Computed values

With LAK on r2SCAN geometries, we obtain for an O atom (bonded to 2 In and 2 Zn; 2.87 Å from the defect) at interstitial H (charge -1; as H on metal; nearest metals In at 1.9 Å, In at 2.0 Å, Zn at 2.5 Å, Zn at 2.8 Å and In at 3.0 Å) in non-crystalline In-Zn oxide of metal composition In:Zn = 2:1 (remark: such values missed their lab check; a learned potential made the glass; usually not the lowest form at this charge) a ¹⁷O NMR quadrupolar coupling parameter C_Q of -1.64 MHz. With transition-state theory on RPBE with r2SCAN+rVV10's prefactor, we obtain for a single Si adatom on Mg(0001) (remark: the same calculation in r2SCAN+rVV10 missed its lab check on barriers) a hop frequency per pathway in the easiest direction at 25 °C of 1.9e+10 s⁻¹, a hop frequency per pathway in the easiest direction at 100 °C of 5.8e+10 s⁻¹ and a hop frequency per pathway in the easiest direction at 250 °C of 2.1e+11 s⁻¹. With r2SCAN+rVV10//rev-vdW-DF2, we obtain for HCHO(ads) on Ir(111) with an initial EtCp coverage of 1.9 per nm² (supercell area of 1.61 nm²) (remark: the same calculation in rev-vdW-DF2 missed its lab check on clean surfaces; an adsorbed state may be short-lived; the clean surface's cell may differ in width) an adsorption energy penalty vs. the clean surface (positive = weaker binding) of 0.07 eV. With rev-vdW-DF2, we obtain for Ir in place of one Al atom in the top plane of the Al/Ir-terminated IrAl(110) surface an Ir z-coordinate relative to the top atoms of the clean slab (positive towards vacuum) of -0.04 Å, an Ir displacement from the ideal lattice site of 0.04 Å, a distance d(Ir–Ir) to the nearest Ir of 2.66 Å, a distance between Ir and the closest Al atom of 2.88 Å, an Ir Bader charge of -0.33 e and a greatest distance moved by a host atom of 0.14 Å. With r2SCAN ΔSCF on r2SCAN+rVV10 geometries, we obtain for an O atom (in H2O2Zr; bonded to H and Zr, and to Hf of the surface) of the adsorbed product of the step O-H* + O-Zr(OH)3* → (O)2Zr(OH)2* + H2O (earlier: ZrCl4 binds at O-H and loses Cl as HCl, then H2O replaces the grafted group's Cl with OH, releasing HCl (three times)) on hydroxylated monoclinic HfO2(-111), with 2.3 terminal OH and 2.3 bridging OH per nm² (coverage 0.76 per nm²) (remark: not checked against measurements; the product may have lower forms) an O 1s core-level shift with respect to O bound to 2 H atoms in gaseous H₂O of -2.71 eV, an O 1s CLS in the initial-state approximation, relative to O bonded to 2 H in an isolated H₂O molecule of 0.59 eV and a screening contribution to the O 1s binding energy shift with respect to O bound to 2 H atoms in gaseous H₂O of -3.30 eV. With PBEsol, we obtain for the 8-formula-unit SrHfO₃ perovskite supercell with 1 Cd substituted for Sr (relaxed to zero stress, P-4m2 symmetry, referred to the pseudocubic cell with a ≤ b ≤ c) (remark: the same calculation in PBEsol on the r2SCAN+rVV10 structure missed its lab check) an optical dielectric constant along the a axis of 4.50, an ion-clamped dielectric constant along b of 4.50 and a high-frequency relative permittivity parallel to the c axis of 4.63. With HSE06 ΔSCF on r2SCAN+rVV10 geometries, we obtain for a C atom (in C2H7GaN; bonded to 3 H and C) of the adsorbed product of the step O-GaEt2* + NH3 → O-GaEt(NH2)* + C2H6 (earlier: GaEt3 binds at O-H and loses Et as C2H6) on low-cristobalite SiO₂ (101) facet terminated by single silanols at 4.9/nm² (adsorbed at a surface density of 0.61 × 10¹⁴ per cm²) (remark: its lab check passed, but had no case like this; the product may have lower forms) a C 1s BE (vs. E_vac of the adsorbate-free surface, one-point calibration to experiment) of 290.33 eV. Calculations on interstitial O near the interface of SiO₂ with Al₀.₂₅Ga₀.₇₅N of either polarity (0.3 Å into the amorphous SiO2 from interface 2, the N face, (000-1), of Al0.25Ga0.75N against SiO2, bonded to 1 Ga + 1 O + 1 Si at charge +2, bonded to 1 Ga + 1 Si at charge -2) with HSE06 (remark: one site in one model; its depth differs with its charge) yield a net spin moment of the cell at charge -1 of 1 Bohr magnetons, a nearest-neighbour distance of the O atom (O–Si), q = -1 of 1.649 Å, an IAO-based partial atomic charge on O at total charge -1 of -0.48 e and a largest Hirshfeld-projected spin on any one atom, an O atom, charge state -1 of 0.87 Bohr magnetons. Calculations on the R3m phase of InGaZnO₄ with germanium impurities occupying 4% of the gallium lattice sites (4.9×10²⁰ per cm³) (layered Ga/Zn ordering, periodically repeated neutral impurities, r2SCAN lattice of the pure host crystal, spin-orbit coupling not included) with r²SCAN (remark: not checked against measurements) yield a computed undoped band-gap energy E_g0 of 1.749 eV. Calculations on a single gold adatom on a bare RuAl(110) surface with transition-state theory on RPBE with rev-vdW-DF2's prefactor (remark: the same calculation in r2SCAN+rVV10 missed its lab check on barriers) yield a hop frequency per pathway in the easiest direction at 25 °C of 3.3e+08 s⁻¹, a hop frequency per pathway in the easiest direction at 100 °C of 1.7e+09 s⁻¹, a hop frequency per pathway in the easiest direction at 250 °C of 1.1e+10 s⁻¹ and a hop frequency per pathway in the easiest direction at 400 °C of 3e+10 s⁻¹. Calculations on the reaction Co(acac)3* → Co(acac)2* + acac* on Si-terminated CoSi2(111) precovered with 5.4 Cl per nm² (1.49 nm² cell, acac: acetylacetonate) with harmonic transition-state theory on RPBE//rev-vdW-DF2 (remark: the barrier may be far too high, as the path may not begin at the reactant's lowest pose; a lower path may have been missed; DFT didn't follow the whole path; may be too fast, as any rise to the separated fragments isn't counted) yield a log₁₀ of the reaction probability per gas-surface collision at 300 °C, without blocking by the layer of -29.1. With PBEsol on HSE06 geometries, we obtain for B on C's site next to N on C's site in 3C-SiC (F-43m) (3C polytype, charge +1, spin 1/2, about Cs symmetry, nucleus: Si with 3 C at 1.89 Å and 1 B at 1.94 Å, 1.94 Å from the atom with the most spin) (remark: the isotropic part lacks core polarization) a ²⁹Si isotropic hf coupling (A_xx + A_yy + A_zz)/3 of 12.5 MHz and a silicon-29 dipolar hyperfine coupling constant (A∥ − A_iso)/2 of 0.43 MHz. With BEEF-vdW on rescaled rev-vdW-DF2 geometries, we obtain for the Si/Ti-terminated (131) surface of C54-structured TiSi₂ containing one Sb-on-Si point defect at a depth of 2.8 Å (indices refer to a cell with a < b < c) (remark: the same calculation in rev-vdW-DF2 missed its lab check on pure metals) a formation energy of substitutional Sb at the Si site relative to SbH₃(g) − 3/2 H₂(g) and Si(s) of -0.05 eV and an impurity segregation energy, E(this site) − E(same site type 4.6 Å deep) of 0.08 eV. With PBEsol, we obtain for cleavage fracture along a (100) sheet of H_i defects in Fe (Im-3m) (3.22 H atoms/nm² (1 per 4 primitive surface cells), charge-neutral supercell, cleaved between atomic layers 1.39 Å apart, H on the relaxed cleavage surface) a Bader charge on H of -0.37 e, a d_min(H-Fe) of 1.732 Å, a H height above the topmost host atom of 0.37 Å and a local magnetic moment on H of 0.02 Bohr magnetons. With r2SCAN on r2SCAN+rVV10 geometries, we obtain for an O atom (bonded to C and Si) of intact adsorbed Si(OEt)4 on bare cubic TaN(100), distorted (coverage 0.65 per nm²) (remark: the thin slab distorts; the surface is metastable, as it has a lower form; the hole is probably overscreened in this small cell) a final-state partial charge on O from Bader analysis, including the charge of the core hole of -0.81 e and an adsorbate's uptake of Bader electrons in response to core ionisation (overstates the charge transfer) of 0.53. With DD-PBE0 on HSE06 geometries, we obtain for a N-on-O substitution complexed with an Ag-on-Zn substitution (NO–AgZn) in wurtzite ZnO (charge -1, spin 1/2, about C3v symmetry, nucleus: Zn with 4 O at 1.97 to 2.01 Å, 2.96 Å from the atom with the most spin) a quadrupole coupling constant of ⁶⁷Zn of 6.95 MHz and a spin density integrated over the atom's Voronoi cell of 0.004 electrons.